First-principles data

compound & space group & case & method & remark & result & expt. \\
\hline
orthorhombic InS & Pnnm, No. 58 & +0.5% strain applied along the [001] axis & GLLB-SC & - & electron effective mass 0.52 m_e & unstrained InS (orthorhombic, Pnnm): electron mass 0.4 m_e \\
monoclinic Tl3Bi3Te5Se & Cm, No. 8 & - & BLYP & doubtful: it includes the strain energy of another functional's geometry & formation energy -0.29 eV/atom & - \\